With r2SCAN meta-GGA, we obtain for La3InS6 [P21212] an electron effective mass m<sub>n</sub>* (density of states) of 0.74 m₀, a conduction-band effective DOS at 300 K of 1.6e+19 cm⁻³, an E<sub>CB2</sub> − E<sub>CB1</sub> of 0.00 eV, an effective mass of holes of 1.3 m₀, a hole DOS mass m<sub>dh</sub> of 2.0 m₀ and an effective density of states for holes at T = 300 K of 7e+19 cm⁻³. With r2SCAN meta-GGA, we obtain for Fe<sub>2</sub>Sc<sub>3</sub>Si<sub>3</sub> [Cmcm, No. 63] a 44 component of the elastic stiffness tensor in Voigt notation of 79.8 GPa, a 55 component of the elastic stiffness tensor in Voigt notation of 87.3 GPa and a 66 component of the elastic stiffness tensor in Voigt notation of 105 GPa. With r2SCAN meta-GGA, we obtain for Sn<sub>2</sub>Rh<sub>3</sub>Ca [P6/mmm, No. 191] a calculated band gap in the presence of spin-orbit coupling of 0.00 eV. Calculations on MgV4O4(PO4)4 [P-1] with r²SCAN+U yield a mean atomic volume of 11.3 Å³ per atom. Calculations on Al<sub>3</sub>Pd<sub>2</sub>Ca [P6/mmm, No. 191] with r2SCAN meta-GGA yield a Pd–Al nearest-neighbor distance of 2.61 Å and a Ca–Pd nearest-neighbor distance of 3.15 Å. With r2SCAN meta-GGA, we obtain for NiPu [Cmcm, No. 63] an imaginary part of the interband dielectric function at 3 eV of 15 and an imaginary part of the interband dielectric function at 5 eV of 7.5. Calculations on Pd2Ag5Au2 [P-1] with r2SCAN meta-GGA yield an imaginary part of the interband dielectric function at 3 eV of 7.7 and an imaginary part of the interband dielectric function at 5 eV of 4.3. With r²SCAN + SOC, we obtain for VMgLiO<sub>4</sub> [Cmcm, No. 63] a VB spin splitting of 0.00 meV, a spin-splitting parameter α of the valence band of 0.00 eV Å, a conduction-electron spin splitting of 0.00 meV and a spin-splitting strength α in the conduction band of 0.00 eV Å. With r2SCAN meta-GGA, we obtain for Pd<sub>6</sub>YO<sub>8</sub> [Fm-3m, No. 225] an optical absorption per unit volume of a small spherical particle in water between 400 and 700 nm of 10 μm²/μm³ and an optical absorption per unit volume of a small spherical particle in water between 700 and 1350 nm of 1.5 μm²/μm³. With r2SCAN meta-GGA, we obtain for Zn<sub>3</sub>Rh<sub>4</sub>Mo [P4/mmm, No. 123] a 4d orbital population per Mo atom (occupied states) of 5.1, an occupied Mo 4d band centre relative to E<sub>F</sub> of -3.85 eV, a 4d orbital population per Rh atom (occupied states) of 8.5, an occupied Rh 4d band centre relative to E<sub>F</sub> of -2.99 eV, a 3d orbital population per Zn atom (occupied states) of 10 and an occupied Zn 3d band centre relative to E<sub>F</sub> of -7.39 eV. With r²SCAN+rVV10, we obtain for CaIn3Bi2 [C2/c] a ρλ product along the least favorable axis of 31.4 ×10⁻¹⁶ Ω m². Calculations on WFeZn<sub>2</sub>O<sub>6</sub> [P1, No. 1] with r²SCAN+U yield a formation enthalpy of -1.85 eV/atom. Calculations on MgBi<sub>2</sub>O<sub>4</sub> [P4<sub>2</sub>/mbc, No. 135] with r2SCAN meta-GGA yield a formation enthalpy of -1.76 eV/atom. With r2SCAN meta-GGA, we obtain for Sc2MgSn2 [P4/mbm] a wavelength of the reflectance dip of 480 nm and a dip reflectance of 44 %. Calculations on CsNaSr2Cl6 [No. 146] with r²SCAN+rVV10 yield a hole effective mass m<sub>h</sub>* in the (001) plane of 4.6 m₀ and a hole effective mass along [001] of 13 m₀. Calculations on Ce<sub>2</sub>PbNa<sub>3</sub>S<sub>6</sub> [C2/m, No. 12] with r2SCAN meta-GGA yield a Ce–S nearest-neighbor distance of 2.79 Å, a Na–S nearest-neighbor distance of 2.86 Å and a Pb–S nearest-neighbor distance of 2.96 Å. Calculations on FeFrSe<sub>2</sub> [C2/c, No. 15] with r²SCAN+rVV10 yield an electron effective mass m<sub>n</sub>* (density of states) of 5.3 m₀, a conduction-band effective DOS at 300 K of 3e+20 cm⁻³, a splitting between the lowest CB and the next like-spin CB of 0.03 eV, an effective mass of holes of 1.2 m₀, a hole DOS mass m<sub>dh</sub> of 1.6 m₀ and an effective density of states for holes at T = 300 K of 5e+19 cm⁻³. Calculations on ZnRb<sub>2</sub>Br<sub>4</sub> [Pnma, No. 62] with HSE06 hybrid DFT yield a calculated minimum direct band gap of 4.96 eV and a calculated band gap in the presence of spin-orbit coupling of 4.87 eV. With r2SCAN meta-GGA, we obtain for Ti5TaSn2 [I4/mmm] an optical reflectivity R at 450 nm of 49 %, an optical reflectivity R at 550 nm of 53 %, an optical reflectivity R at 633 nm of 50 % and an optical reflectivity R at 650 nm of 49 %. With r2SCAN meta-GGA, we obtain for Sn<sub>2</sub>AuBaGe [I4mm, No. 107] a ρλ product along the least favorable axis of 89.4 ×10⁻¹⁶ Ω m². With r²SCAN + SOC, we obtain for Y2Ni15Zn2 [R-3m] a magnetocrystalline anisotropy constant of 0.39 MJ/m³, a magneto-crystalline anisotropy energy E<sub>MCA</sub> of 0.039 meV per magnetic atom, a magnetocrystalline anisotropy field μ₀H_A of 3.5 T, a magnetic hardness parameter √(K/(μ₀M_s²)) of 2.49, a theoretical maximum energy product of 16 kJ/m³ and a spin magnetisation of 0.28 T. With r2SCAN meta-GGA, we obtain for In<sub>2</sub>RuHf<sub>6</sub> [P-62m, No. 189] an average Bader volume per Hf atom of 18.4 Å^3, an average Bader volume per Ru atom of 25.4 Å^3 and an average Bader volume per In atom of 27.5 Å^3. With r2SCAN meta-GGA, we obtain for Zr<sub>2</sub>CN [R-3m, No. 166] a lightness in the CIE L*a*b* color space of 53, a color coordinate a* of 24, a b* coordinate in CIELAB colour space of -3 and a C* (CIELAB color) of 24. With HSE06 hybrid DFT, we obtain for Rb<sub>2</sub>BrF<sub>7</sub> [C2/c, No. 15] a calculated minimum direct band gap of 5.06 eV, a calculated band gap in the presence of spin-orbit coupling of 4.92 eV and a calculated minimum direct band gap with spin-orbit coupling of 4.92 eV. With r2SCAN meta-GGA, we obtain for GaAgBa<sub>2</sub> [P2<sub>1</sub>/m, No. 11] an average Bader volume per Ba atom of 34.1 Å^3, an average Bader volume per Ag atom of 36.3 Å^3 and an average Bader volume per Ga atom of 38.0 Å^3. With r2SCAN meta-GGA, we obtain for AgCu<sub>4</sub>Nd [F-43m, No. 216] a shortest Cu–Cu distance of 2.50 Å, a Cu–Ag nearest-neighbor distance of 2.97 Å and a Nd–Cu nearest-neighbor distance of 2.98 Å. With r²SCAN+rVV10, we obtain for La4SiAsS2 [P2/m] an unscreened Drude ħω_p of 3.28 eV, a position of the lowest plasmon resonance of 11.82 eV, an absorptance averaged over the solar spectrum in the opaque limit of 66 %, a T<sub>vis</sub> of a 10 nm film of 54 %, a hyperbolic bandwidth of 0.00 eV and a ⟨ε<sub>2</sub>^inter⟩ (800–2500 nm) of 4.7. Calculations on CrLuO<sub>4</sub> [I4<sub>1</sub>22, No. 98] with r²SCAN+U yield a hole effective mass m<sub>h</sub>* in the (001) plane of 15 m₀ and a hole effective mass along [001] of 2.4 m₀. With r2SCAN meta-GGA, we obtain for In<sub>4</sub>Pd<sub>4</sub>Sr<sub>3</sub> [I-43m, No. 217] a wavelength of the reflectance dip of 570 nm and a dip reflectance of 42 %. With HSE06 hybrid DFT, we obtain for Bi3PSe3 [P21/m] a calculated minimum direct band gap of 0.86 eV, a calculated band gap in the presence of spin-orbit coupling of 0.21 eV and a calculated minimum direct band gap with spin-orbit coupling of 0.21 eV. With r²SCAN+rVV10, we obtain for SnTl<sub>2</sub>As<sub>2</sub>Se<sub>6</sub> [P-3, No. 147] an energy above the hull (EAH) of 0.0 meV per atom, an E<sub>coh</sub> per atom of 3.11 eV/atom, a ρ<sub>calc</sub> of 6.15 g cm⁻³ and a ΔE<sub>f</sub> with SOC of -0.309 eV/atom. Calculations on Y2MnIr3 [P63/mmc, no. 194] with r2SCAN meta-GGA yield a 4d-projected local density of states at the Fermi level per eV per yttrium atom of 0.53, a 3d-projected local density of states at the Fermi level per eV per manganese atom of 0.50 and a 5d-projected local density of states at the Fermi level per eV per iridium atom of 0.56.